formula & space group & method & formation energy [eV/atom] \\
\hline
VTiHf$_2$O$_8$ & Cm, monoclinic & DFT (PBEsol) & -3.16 \\
PtPdTe$_2$ & R3m, rhombohedral & DFT-LDA & -0.32 \\